Relaxed structures from a DFT study of these cases:
- H2 adsorbed on amorphous WO3 with 4.1 OH per nm² (a model of tungsten's native oxide), carrying the product of O-H* + MoO2Br2 → O-MoO2Br* + HBr
- the reaction MoO2Br* + H2 → MoHO2* + HBr on amorphous WO3 with 4.1 OH per nm² (a model of tungsten's native oxide), carrying the product of O-H* + MoO2Br2 → O-MoO2Br* + HBr
- the reaction MoO2Br* + H2 → MoHOBr(OH)* on amorphous WO3 with 4.1 OH per nm² (a model of tungsten's native oxide), carrying the product of O-H* + MoO2Br2 → O-MoO2Br* + HBr
- the reaction MoO2Br* + H2 → (MoO2Br·H2)* (with its H-H bond parted) on amorphous WO3 with 4.1 OH per nm² (a model of tungsten's native oxide), carrying the product of O-H* + MoO2Br2 → O-MoO2Br* + HBr

They can include metastable forms and reference structures, such as a clean host or a free molecule. Learned potentials proposed many of the starting structures, and made any amorphous part.

A slab (BrH7MoO77W24), relaxed in r2SCAN+rVV10 with the first 41 atoms held:
110
Lattice="13 0 0 -6.5 11.2583 0 0 0 30" pbc="T T F"
O 9.265 6.312 6
O 4.03 7.802 6.834
O 5.082 1.396 6.901
O 6.802 7.093 6.996
W 8.525 6.497 7.505
O 9.619 2.319 7.848
W 5.19 7.299 7.954
O -4.59 11.031 8.09
O 8.461 4.839 8.161
O -3.351 7.589 8.39
W 5.209 1.922 8.495
O -0.436 8.037 8.542
O 4.078 3.421 8.591
O 6.772 2.964 8.651
O 0 2.267 8.779
O 4.562 5.848 8.786
O 1.914 5.646 9.039
W 8.707 3.062 9.056
O 5.324 8.605 9.173
O 6.236 0.538 9.312
O -2.498 9.728 9.434
O 3.776 1.086 9.534
O 7.17 6.813 9.628
W -1.751 8.041 9.59
W 3.144 4.679 9.686
W -3.952 10.958 9.659
O -5.116 9.355 10.006
O -2.032 6.262 10.066
O 8.383 1.628 10.191
O 9.856 3.882 10.182
O 2.038 3.284 10.321
W 0.402 2.379 10.408
O 1.269 0.734 10.642
W 6.707 8.163 10.662
O -0.513 4.042 10.75
W 7.045 0.512 11.014
O 11.819 1.503 11.228
O 2.555 7.682 11.188
O 1.342 10.29 11.179
O 3.686 5.254 11.292
O -0.996 8.367 11.286
O 5.684 9.839 11.308
W -1.932 4.94 11.448
O 5.275 7.301 11.644
O 5.372 0.19 11.737
O -3.5 10.4 11.769
O 9.247 5.736 12.018
O 7.756 7.877 12.191
W 5.129 11.234 12.225
O -1.001 6.105 12.44
W 3.577 7.04 12.37
O 7.264 1.644 12.53
O 3.238 1.699 12.615
O 3.479 10.958 12.719
O 10.611 3.741 12.773
W 3.875 0.158 12.939
O 0.636 2.834 12.855
W -0.718 8.162 13.18
W 8.747 6.795 13.366
O -2.703 7.671 13.436
O 0.999 8.684 13.374
O 2.37 6.002 13.465
O 3.575 8.444 13.582
O -1.39 9.695 13.646
O 6.144 11.184 13.669
O 7.254 5.86 14.03
O 4.655 5.841 14.092
O 5.291 0.915 14.228
W 6.789 1.878 14.343
O 6.086 3.472 14.335
O 8.647 2.842 14.402
O 7.941 0.001 14.455
W 0.733 3.25 14.537
W 2.397 9.769 14.46
O -3.73 10.92 14.501
O 10.987 1.748 14.608
O 9.683 5.427 14.625
O 2.608 3.503 14.704
W 10.177 3.681 14.693
O -0.898 4.07 14.791
O -0.566 7.17 14.835
O 8.199 8.201 14.823
W 3.095 5.31 15.103
H -1.383 6.699 15.061
O 3.984 10.46 15.333
H 0.494 5.789 15.433
O 0.462 1.767 15.48
W 6.098 5.471 15.458
W 11.787 0.484 15.626
O 1.12 5.039 15.554
W -4.655 9.803 15.598
O 1.818 9.006 15.882
O 6.719 10.479 16.122
O 7.027 1.83 16.231
O 4.451 4.67 16.179
O 2.894 6.755 16.193
H 2.301 7.553 16.235
O 6.114 6.959 16.267
H 7.153 3.494 16.619
O 10.215 3.477 16.555
O 7.159 4.484 16.602
H 7.586 1.283 16.809
O -3.725 9.587 16.996
O 11.353 1.086 17.177
O 8.871 1.393 18.218
Mo 9.938 2.71 18.281
O 9.047 3.933 18.997
Br -1.279 2.489 19.899
H 7.79 6.438 24.028
H 8.32 6.018 24.332

A slab (BrH7MoO77W24), relaxed in r2SCAN+rVV10 with the first 41 atoms held:
110
Lattice="13 0 0 -6.5 11.2583 0 0 0 30" pbc="T T F"
O 9.265 6.312 6
O 4.03 7.802 6.834
O 5.082 1.396 6.901
O 6.802 7.093 6.996
W 8.525 6.497 7.505
O 9.619 2.319 7.848
W 5.19 7.299 7.954
O -4.59 11.031 8.09
O 8.461 4.839 8.161
O -3.351 7.589 8.39
W 5.209 1.922 8.495
O -0.436 8.037 8.542
O 4.078 3.421 8.591
O 6.772 2.964 8.651
O 0 2.267 8.779
O 4.562 5.848 8.786
O 1.914 5.646 9.039
W 8.707 3.062 9.056
O 5.324 8.605 9.173
O 6.236 0.538 9.312
O -2.498 9.728 9.434
O 3.776 1.086 9.534
O 7.17 6.813 9.628
W -1.751 8.041 9.59
W 3.144 4.679 9.686
W -3.952 10.958 9.659
O -5.116 9.355 10.006
O -2.032 6.262 10.066
O 8.383 1.628 10.191
O 9.856 3.882 10.182
O 2.038 3.284 10.321
W 0.402 2.379 10.408
O 1.269 0.734 10.642
W 6.707 8.163 10.662
O -0.513 4.042 10.75
W 7.045 0.512 11.014
O 11.819 1.503 11.228
O 2.555 7.682 11.188
O 1.342 10.29 11.179
O 3.686 5.254 11.292
O -0.996 8.367 11.286
O 5.683 9.839 11.306
W -1.931 4.942 11.446
O 5.276 7.301 11.644
O 5.372 0.189 11.736
O -3.501 10.4 11.768
O 9.248 5.741 12.015
O 7.758 7.88 12.19
W 5.128 11.234 12.226
O -1.001 6.104 12.442
W 3.577 7.039 12.369
O 7.261 1.643 12.53
O 3.239 1.7 12.611
O 3.478 10.957 12.719
O 10.607 3.737 12.766
W 3.875 0.159 12.937
O 0.638 2.83 12.853
W -0.719 8.16 13.183
W 8.745 6.794 13.366
O -2.702 7.666 13.449
O 0.999 8.683 13.37
O 2.367 6.002 13.465
O 3.574 8.442 13.583
O -1.392 9.694 13.643
O 6.144 11.179 13.669
O 7.245 5.867 14.026
O 4.651 5.841 14.091
O 5.288 0.914 14.228
W 6.787 1.877 14.344
O 6.087 3.472 14.335
O 8.647 2.827 14.402
W 0.731 3.247 14.534
W 2.394 9.767 14.458
O -3.734 10.921 14.497
O 1.436 11.257 14.454
O 10.989 1.742 14.601
O 9.667 5.413 14.611
O 2.606 3.502 14.705
W 10.175 3.674 14.683
O -0.901 4.066 14.782
O -0.556 7.185 14.847
O 8.199 8.202 14.827
W 3.091 5.309 15.102
H -1.384 6.771 15.134
O 3.981 10.458 15.333
H 0.486 5.787 15.425
O 0.46 1.766 15.48
O 1.114 5.038 15.548
W 6.095 5.473 15.457
W 11.784 0.481 15.625
W -4.656 9.805 15.597
O 1.816 9.003 15.88
O 6.717 10.479 16.123
O 7.024 1.829 16.233
O 4.449 4.671 16.177
O 2.888 6.752 16.195
H 2.296 7.55 16.234
O 6.111 6.959 16.268
O 10.219 3.483 16.548
H 7.157 3.497 16.616
O 7.162 4.487 16.598
H 7.586 1.286 16.809
O -3.722 9.595 16.994
H -2.85 6.364 17.11
O 11.348 1.088 17.174
H -2.601 7.053 17.245
O 8.872 1.42 18.233
Mo 9.95 2.729 18.279
O 9.074 3.965 18.994
Br -1.255 2.507 19.884

A slab (H6MoO77W24), relaxed in r2SCAN+rVV10 with the first 41 atoms held:
108
Lattice="13 0 0 -6.5 11.2583 0 0 0 30" pbc="T T F"
O 9.265 6.312 6
O 4.03 7.802 6.834
O 5.082 1.396 6.901
O 6.802 7.093 6.996
W 8.525 6.497 7.505
O 9.619 2.319 7.848
W 5.19 7.299 7.954
O -4.59 11.031 8.09
O 8.461 4.839 8.161
O -3.351 7.589 8.39
W 5.209 1.922 8.495
O -0.436 8.037 8.542
O 4.078 3.421 8.591
O 6.772 2.964 8.651
O 0 2.267 8.779
O 4.562 5.848 8.786
O 1.914 5.646 9.039
W 8.707 3.062 9.056
O 5.324 8.605 9.173
O 6.236 0.538 9.312
O -2.498 9.728 9.434
O 3.776 1.086 9.534
O 7.17 6.813 9.628
W -1.751 8.041 9.59
W 3.144 4.679 9.686
W -3.952 10.958 9.659
O -5.116 9.355 10.006
O -2.032 6.262 10.066
O 8.383 1.628 10.191
O 9.856 3.882 10.182
O 2.038 3.284 10.321
W 0.402 2.379 10.408
O 1.269 0.734 10.642
W 6.707 8.163 10.662
O -0.513 4.042 10.75
W 7.045 0.512 11.014
O 11.819 1.503 11.228
O 2.555 7.682 11.188
O 1.342 10.29 11.179
O 3.686 5.254 11.292
O -0.996 8.367 11.286
O 5.684 9.844 11.309
W -1.934 4.934 11.452
O 5.274 7.303 11.644
O 5.371 0.186 11.734
O -3.502 10.4 11.769
O 9.242 5.74 12.02
O 7.753 7.878 12.193
W 5.127 11.237 12.227
O -1.004 6.107 12.442
W 3.577 7.04 12.369
O 7.258 1.647 12.524
O 3.238 1.701 12.608
O 3.477 10.956 12.714
O 0.639 2.828 12.845
O 10.61 3.744 12.77
W 3.876 0.161 12.936
W -0.726 8.156 13.178
W 8.745 6.794 13.368
O -2.704 7.671 13.44
O 0.998 8.682 13.377
O 2.368 6.004 13.464
O 3.576 8.446 13.581
O -1.391 9.693 13.642
O 6.141 11.177 13.677
O 7.251 5.864 14.035
O 4.652 5.846 14.095
O 5.291 0.919 14.22
W 6.786 1.89 14.338
O 6.079 3.482 14.322
O 7.938 0.002 14.446
O 8.641 2.844 14.391
W 2.377 9.761 14.446
W 0.729 3.252 14.525
O -3.731 10.925 14.5
O 10.989 1.738 14.582
O 9.679 5.431 14.634
O 2.606 3.506 14.696
W 10.168 3.683 14.712
O -0.9 4.07 14.774
O -0.566 7.171 14.838
O 8.195 8.208 14.823
W 3.091 5.31 15.102
H -1.381 6.701 15.071
O 3.984 10.465 15.33
H 0.49 5.789 15.427
O 0.459 1.769 15.469
W 6.095 5.47 15.462
W 11.78 0.478 15.602
O 1.115 5.039 15.55
W -4.658 9.81 15.596
O 1.821 9.017 15.886
O 6.714 10.489 16.123
O 7.004 1.835 16.22
O 4.447 4.67 16.179
O 2.889 6.755 16.193
H 2.295 7.55 16.241
O 6.113 6.955 16.275
O 10.218 3.443 16.54
H 7.144 3.487 16.61
O 7.156 4.478 16.605
H 7.544 1.311 16.841
O -3.73 9.594 16.994
O 11.348 1.116 17.163
O 8.705 1.386 18.236
Mo 9.973 2.517 18.242
O 9.501 3.804 19.215
H 11.122 1.983 19.388

A slab (BrH7MoO77W24), relaxed in r2SCAN+rVV10 with the first 41 atoms held:
110
Lattice="13 0 0 -6.5 11.2583 0 0 0 30" pbc="T T F"
O 9.265 6.312 6
O 4.03 7.802 6.834
O 5.082 1.396 6.901
O 6.802 7.093 6.996
W 8.525 6.497 7.505
O 9.619 2.319 7.848
W 5.19 7.299 7.954
O -4.59 11.031 8.09
O 8.461 4.839 8.161
O -3.351 7.589 8.39
W 5.209 1.922 8.495
O -0.436 8.037 8.542
O 4.078 3.421 8.591
O 6.772 2.964 8.651
O 0 2.267 8.779
O 4.562 5.848 8.786
O 1.914 5.646 9.039
W 8.707 3.062 9.056
O 5.324 8.605 9.173
O 6.236 0.538 9.312
O -2.498 9.728 9.434
O 3.776 1.086 9.534
O 7.17 6.813 9.628
W -1.751 8.041 9.59
W 3.144 4.679 9.686
W -3.952 10.958 9.659
O -5.116 9.355 10.006
O -2.032 6.262 10.066
O 8.383 1.628 10.191
O 9.856 3.882 10.182
O 2.038 3.284 10.321
W 0.402 2.379 10.408
O 1.269 0.734 10.642
W 6.707 8.163 10.662
O -0.513 4.042 10.75
W 7.045 0.512 11.014
O 11.819 1.503 11.228
O 2.555 7.682 11.188
O 1.342 10.29 11.179
O 3.686 5.254 11.292
O -0.996 8.367 11.286
O 5.683 9.838 11.307
W -1.932 4.94 11.448
O 5.276 7.301 11.644
O 5.372 0.19 11.737
O -3.5 10.4 11.769
O 9.247 5.736 12.019
O 7.757 7.877 12.191
W 5.128 11.234 12.225
O -1 6.105 12.44
W 3.577 7.04 12.37
O 7.264 1.643 12.53
O 3.238 1.698 12.615
O 3.478 10.958 12.72
O 10.612 3.741 12.774
W 3.876 0.157 12.939
O 0.636 2.836 12.856
W -0.717 8.162 13.18
W 8.747 6.796 13.366
O -2.702 7.671 13.436
O 0.999 8.684 13.374
O 2.37 6.002 13.465
O 3.575 8.444 13.582
O -1.389 9.695 13.646
O 6.144 11.184 13.668
O 7.253 5.86 14.03
O 4.654 5.842 14.091
O 5.291 0.916 14.228
W 6.789 1.879 14.343
O 6.086 3.473 14.334
O 8.646 2.842 14.4
O 7.94 0.002 14.456
W 0.733 3.251 14.538
W 2.398 9.77 14.46
O -3.729 10.919 14.501
O 10.987 1.747 14.609
O 9.683 5.427 14.626
O 2.608 3.503 14.705
W 10.176 3.681 14.693
O -0.9 4.068 14.794
O -0.566 7.17 14.835
O 8.202 8.199 14.825
W 3.094 5.311 15.103
H -1.383 6.699 15.061
O 3.984 10.46 15.334
H 0.493 5.791 15.429
O 0.463 1.766 15.479
W 6.098 5.473 15.458
W 11.788 0.484 15.625
O 1.119 5.041 15.552
W -4.653 9.802 15.599
O 1.82 9.005 15.881
O 6.72 10.478 16.12
O 7.026 1.831 16.231
O 4.451 4.671 16.179
O 2.894 6.755 16.195
H 2.303 7.555 16.233
O 6.114 6.96 16.266
H 7.153 3.496 16.621
O 10.211 3.474 16.556
O 7.159 4.486 16.601
H 7.584 1.28 16.806
O -3.724 9.587 16.997
O 11.358 1.086 17.178
O 8.874 1.373 18.207
Mo 9.93 2.699 18.277
O 9.024 3.913 18.992
Br -1.293 2.491 19.903
H 4.757 0.879 21.674
H 4.151 1.302 21.726

A slab (BrH7MoO77W24), relaxed in r2SCAN+rVV10 with the first 41 atoms held:
110
Lattice="13 0 0 -6.5 11.2583 0 0 0 30" pbc="T T F"
O 9.265 6.312 6
O 4.03 7.802 6.834
O 5.082 1.396 6.901
O 6.802 7.093 6.996
W 8.525 6.497 7.505
O 9.619 2.319 7.848
W 5.19 7.299 7.954
O -4.59 11.031 8.09
O 8.461 4.839 8.161
O -3.351 7.589 8.39
W 5.209 1.922 8.495
O -0.436 8.037 8.542
O 4.078 3.421 8.591
O 6.772 2.964 8.651
O 0 2.267 8.779
O 4.562 5.848 8.786
O 1.914 5.646 9.039
W 8.707 3.062 9.056
O 5.324 8.605 9.173
O 6.236 0.538 9.312
O -2.498 9.728 9.434
O 3.776 1.086 9.534
O 7.17 6.813 9.628
W -1.751 8.041 9.59
W 3.144 4.679 9.686
W -3.952 10.958 9.659
O -5.116 9.355 10.006
O -2.032 6.262 10.066
O 8.383 1.628 10.191
O 9.856 3.882 10.182
O 2.038 3.284 10.321
W 0.402 2.379 10.408
O 1.269 0.734 10.642
W 6.707 8.163 10.662
O -0.513 4.042 10.75
W 7.045 0.512 11.014
O 11.819 1.503 11.228
O 2.555 7.682 11.188
O 1.342 10.29 11.179
O 3.686 5.254 11.292
O -0.996 8.367 11.286
O 5.683 9.839 11.308
W -1.932 4.94 11.448
O 5.275 7.301 11.644
O 5.372 0.19 11.737
O -3.5 10.4 11.769
O 9.247 5.736 12.019
O 7.757 7.877 12.191
W 5.128 11.234 12.225
O -1 6.105 12.44
W 3.577 7.04 12.37
O 7.264 1.644 12.53
O 3.238 1.699 12.615
O 3.478 10.958 12.719
O 10.612 3.741 12.773
W 3.875 0.158 12.939
O 0.636 2.835 12.856
W -0.718 8.162 13.18
W 8.747 6.795 13.366
O -2.702 7.671 13.436
O 0.999 8.684 13.374
O 2.37 6.002 13.465
O 3.575 8.444 13.582
O -1.389 9.695 13.646
O 6.144 11.184 13.668
O 7.253 5.86 14.03
O 4.654 5.841 14.092
O 5.291 0.916 14.228
W 6.789 1.879 14.342
O 6.086 3.473 14.335
O 8.646 2.842 14.401
O 7.94 0.002 14.456
W 0.732 3.25 14.538
W 2.397 9.769 14.46
O -3.73 10.92 14.501
O 10.987 1.747 14.608
O 9.683 5.427 14.626
O 2.608 3.503 14.705
W 10.176 3.681 14.693
O -0.899 4.069 14.793
O -0.565 7.17 14.835
O 8.2 8.2 14.824
W 3.094 5.311 15.103
H -1.383 6.701 15.063
O 3.984 10.46 15.333
H 0.493 5.791 15.43
O 0.462 1.767 15.48
W 6.098 5.472 15.458
W 11.787 0.484 15.626
O 1.119 5.041 15.553
W -4.655 9.803 15.598
O 1.819 9.006 15.882
O 6.719 10.479 16.121
O 7.026 1.83 16.231
O 4.451 4.671 16.179
O 2.894 6.756 16.193
H 2.302 7.555 16.235
O 6.114 6.959 16.267
H 7.154 3.495 16.62
O 10.213 3.475 16.555
O 7.159 4.484 16.602
H 7.583 1.279 16.806
O -3.725 9.588 16.996
O 11.354 1.086 17.177
O 8.871 1.387 18.218
Mo 9.936 2.706 18.28
O 9.041 3.928 18.995
Br -1.283 2.489 19.901
H 4.9 0.515 21.753
H -1.674 11.124 22.104

A slab (BrH7MoO77W24), relaxed in r2SCAN+rVV10 with the first 41 atoms held:
110
Lattice="13 0 0 -6.5 11.2583 0 0 0 30" pbc="T T F"
O 9.265 6.312 6
O 4.03 7.802 6.834
O 5.082 1.396 6.901
O 6.802 7.093 6.996
W 8.525 6.497 7.505
O 9.619 2.319 7.848
W 5.19 7.299 7.954
O -4.59 11.031 8.09
O 8.461 4.839 8.161
O -3.351 7.589 8.39
W 5.209 1.922 8.495
O -0.436 8.037 8.542
O 4.078 3.421 8.591
O 6.772 2.964 8.651
O 0 2.267 8.779
O 4.562 5.848 8.786
O 1.914 5.646 9.039
W 8.707 3.062 9.056
O 5.324 8.605 9.173
O 6.236 0.538 9.312
O -2.498 9.728 9.434
O 3.776 1.086 9.534
O 7.17 6.813 9.628
W -1.751 8.041 9.59
W 3.144 4.679 9.686
W -3.952 10.958 9.659
O -5.116 9.355 10.006
O -2.032 6.262 10.066
O 8.383 1.628 10.191
O 9.856 3.882 10.182
O 2.038 3.284 10.321
W 0.402 2.379 10.408
O 1.269 0.734 10.642
W 6.707 8.163 10.662
O -0.513 4.042 10.75
W 7.045 0.512 11.014
O 11.819 1.503 11.228
O 2.555 7.682 11.188
O 1.342 10.29 11.179
O 3.686 5.254 11.292
O -0.996 8.367 11.286
O 5.684 9.838 11.306
W -1.93 4.938 11.451
O 5.274 7.3 11.644
O 5.371 0.184 11.738
O -3.504 10.405 11.772
O 9.244 5.73 12.018
O 7.754 7.875 12.191
W 5.127 11.233 12.224
O -0.998 6.108 12.441
W 3.577 7.038 12.368
O 7.244 1.653 12.522
O 3.244 1.7 12.631
O 3.477 10.953 12.717
O 10.637 3.74 12.773
W 3.879 0.155 12.944
O 0.62 2.862 12.887
W -0.722 8.156 13.179
W 8.744 6.789 13.365
O -2.707 7.669 13.43
O 0.996 8.678 13.377
O 2.369 5.997 13.462
O 3.572 8.44 13.583
O -1.392 9.691 13.645
O 6.143 11.183 13.666
O 7.243 5.861 14.028
O 4.648 5.839 14.093
O 5.3 0.908 14.242
W 6.792 1.883 14.339
O 8.633 2.845 14.333
O 6.072 3.47 14.348
O 7.945 0.006 14.445
W 2.395 9.768 14.454
O -3.726 10.913 14.506
O 10.974 1.738 14.614
W 0.713 3.256 14.572
O 9.673 5.428 14.625
O 2.592 3.501 14.743
W 10.154 3.677 14.694
O -0.575 7.17 14.84
O 8.204 8.192 14.828
O -0.927 4.056 14.85
W 3.086 5.313 15.104
H -1.393 6.703 15.071
O 3.981 10.451 15.331
H 0.476 5.815 15.41
O 0.449 1.752 15.49
O 1.104 5.065 15.534
W 6.092 5.475 15.462
W 11.784 0.482 15.627
W -4.655 9.795 15.599
O 1.815 9.017 15.885
O 6.714 10.462 16.113
O 7.082 1.859 16.229
O 4.446 4.682 16.185
O 2.889 6.759 16.196
H 2.289 7.552 16.224
O 6.108 6.964 16.269
O 10.085 3.423 16.528
H 7.183 3.504 16.592
O 7.166 4.496 16.605
H 7.716 1.381 16.785
O -3.733 9.583 17.004
O 11.354 1.046 17.194
O 8.953 1.436 18.348
H 9.301 0.539 18.413
Mo 10.177 2.895 18.391
Br -0.531 3.737 18.588
O 9.38 3.979 19.362
H 10.913 1.863 19.515

A slab (BrH7MoO77W24, net moment 2 μB), relaxed in r2SCAN+rVV10 with the first 41 atoms held:
110
Lattice="13 0 0 -6.5 11.2583 0 0 0 30" pbc="T T F"
O 9.265 6.312 6
O 4.03 7.802 6.834
O 5.082 1.396 6.901
O 6.802 7.093 6.996
W 8.525 6.497 7.505
O 9.619 2.319 7.848
W 5.19 7.299 7.954
O -4.59 11.031 8.09
O 8.461 4.839 8.161
O -3.351 7.589 8.39
W 5.209 1.922 8.495
O -0.436 8.037 8.542
O 4.078 3.421 8.591
O 6.772 2.964 8.651
O 0 2.267 8.779
O 4.562 5.848 8.786
O 1.914 5.646 9.039
W 8.707 3.062 9.056
O 5.324 8.605 9.173
O 6.236 0.538 9.312
O -2.498 9.728 9.434
O 3.776 1.086 9.534
O 7.17 6.813 9.628
W -1.751 8.041 9.59
W 3.144 4.679 9.686
W -3.952 10.958 9.659
O -5.116 9.355 10.006
O -2.032 6.262 10.066
O 8.383 1.628 10.191
O 9.856 3.882 10.182
O 2.038 3.284 10.321
W 0.402 2.379 10.408
O 1.269 0.734 10.642
W 6.707 8.163 10.662
O -0.513 4.042 10.75
W 7.045 0.512 11.014
O 11.819 1.503 11.228
O 2.555 7.682 11.188
O 1.342 10.29 11.179
O 3.686 5.254 11.292
O -0.996 8.367 11.286
O 5.689 9.849 11.313
W -1.931 4.941 11.445
O 5.265 7.302 11.64
O 5.374 0.188 11.741
O -3.502 10.402 11.769
O 9.234 5.748 11.999
O 7.733 7.866 12.195
W 5.131 11.239 12.235
O -1.007 6.11 12.443
W 3.577 7.035 12.366
O 7.254 1.654 12.527
O 3.247 1.696 12.628
O 3.48 10.948 12.708
O 10.605 3.749 12.761
W 3.877 0.149 12.944
O 0.633 2.831 12.876
W -0.723 8.158 13.179
W 8.752 6.783 13.369
O -2.72 7.692 13.421
O 0.995 8.667 13.372
O 2.385 5.988 13.475
O 3.573 8.433 13.588
O -1.385 9.697 13.647
O 6.144 11.166 13.689
O 4.666 5.832 14.115
O 7.249 5.847 14.051
O 5.297 0.909 14.241
W 6.803 1.857 14.343
O 8.65 2.823 14.383
O 6.1 3.453 14.397
O 1.435 11.247 14.441
O 11.002 1.731 14.548
W 2.399 9.755 14.459
O -3.736 10.917 14.504
W 0.723 3.254 14.557
O 9.682 5.453 14.604
O 2.6 3.497 14.736
W 10.168 3.684 14.678
O -0.911 4.072 14.808
O -0.591 7.163 14.833
O 8.176 8.209 14.819
H -1.4 6.668 15.035
W 3.098 5.305 15.116
O 3.967 10.456 15.331
H 0.488 5.804 15.42
O 0.442 1.78 15.517
W 6.105 5.452 15.474
W 11.78 0.484 15.6
O 1.113 5.053 15.55
W -4.674 9.805 15.596
O 1.812 8.987 15.879
O 6.701 10.487 16.136
O 7.095 1.786 16.242
O 4.454 4.662 16.198
O 2.9 6.747 16.213
H 2.307 7.547 16.235
O 6.134 6.925 16.308
O 10.161 3.469 16.534
H 7.2 3.474 16.598
O 7.184 4.463 16.643
H 7.683 1.172 16.709
O -3.746 9.578 16.995
O 11.271 1.112 17.155
Mo 10.14 2.567 18.174
O 8.889 1.162 18.393
H 8.394 4.371 18.386
H 8.161 1.458 18.962
O 8.96 3.843 18.969
Br -1.059 2.837 19.747

A slab (BrH7MoO77W24), relaxed in r2SCAN+rVV10 with the first 41 atoms held:
110
Lattice="13 0 0 -6.5 11.2583 0 0 0 30" pbc="T T F"
O 9.265 6.312 6
O 4.03 7.802 6.834
O 5.082 1.396 6.901
O 6.802 7.093 6.996
W 8.525 6.497 7.505
O 9.619 2.319 7.848
W 5.19 7.299 7.954
O -4.59 11.031 8.09
O 8.461 4.839 8.161
O -3.351 7.589 8.39
W 5.209 1.922 8.495
O -0.436 8.037 8.542
O 4.078 3.421 8.591
O 6.772 2.964 8.651
O 0 2.267 8.779
O 4.562 5.848 8.786
O 1.914 5.646 9.039
W 8.707 3.062 9.056
O 5.324 8.605 9.173
O 6.236 0.538 9.312
O -2.498 9.728 9.434
O 3.776 1.086 9.534
O 7.17 6.813 9.628
W -1.751 8.041 9.59
W 3.144 4.679 9.686
W -3.952 10.958 9.659
O -5.116 9.355 10.006
O -2.032 6.262 10.066
O 8.383 1.628 10.191
O 9.856 3.882 10.182
O 2.038 3.284 10.321
W 0.402 2.379 10.408
O 1.269 0.734 10.642
W 6.707 8.163 10.662
O -0.513 4.042 10.75
W 7.045 0.512 11.014
O 11.819 1.503 11.228
O 2.555 7.682 11.188
O 1.342 10.29 11.179
O 3.686 5.254 11.292
O -0.996 8.367 11.286
O 5.683 9.839 11.308
W -1.932 4.94 11.448
O 5.275 7.301 11.644
O 5.372 0.19 11.736
O -3.5 10.4 11.769
O 9.247 5.736 12.019
O 7.757 7.878 12.191
W 5.128 11.234 12.226
O -1 6.105 12.44
W 3.577 7.04 12.37
O 7.264 1.644 12.53
O 3.237 1.699 12.614
O 3.478 10.958 12.72
O 10.612 3.741 12.774
W 3.875 0.158 12.939
O 0.635 2.835 12.857
W -0.718 8.162 13.18
W 8.747 6.796 13.366
O -2.702 7.671 13.436
O 0.999 8.684 13.374
O 2.369 6.002 13.465
O 3.575 8.444 13.582
O -1.389 9.695 13.646
O 6.144 11.184 13.668
O 7.253 5.861 14.029
O 4.654 5.841 14.091
O 5.29 0.916 14.227
W 6.789 1.879 14.343
O 6.086 3.473 14.334
O 8.646 2.841 14.401
O 7.94 0.001 14.454
W 0.732 3.251 14.538
W 2.397 9.77 14.46
O -3.73 10.92 14.501
O 10.988 1.747 14.609
O 9.682 5.427 14.626
O 2.608 3.503 14.705
W 10.176 3.681 14.693
O -0.899 4.069 14.794
O -0.566 7.17 14.835
O 8.201 8.2 14.825
W 3.094 5.311 15.103
H -1.383 6.699 15.061
O 3.984 10.461 15.334
H 0.493 5.791 15.431
O 0.463 1.767 15.48
W 6.097 5.472 15.457
W 11.787 0.484 15.625
O 1.119 5.041 15.554
W -4.654 9.803 15.598
O 1.819 9.007 15.882
O 6.72 10.478 16.121
O 7.024 1.827 16.229
O 4.451 4.671 16.179
O 2.894 6.757 16.192
H 2.303 7.556 16.234
O 6.114 6.961 16.263
H 7.146 3.498 16.631
O 10.212 3.474 16.556
O 7.159 4.487 16.6
H 7.581 1.283 16.811
O -3.724 9.588 16.996
O 11.357 1.086 17.178
O 8.87 1.375 18.204
Mo 9.928 2.699 18.276
H 6.026 2.578 18.935
O 9.024 3.916 18.989
H 6.466 3.135 19.156
Br -1.3 2.485 19.907
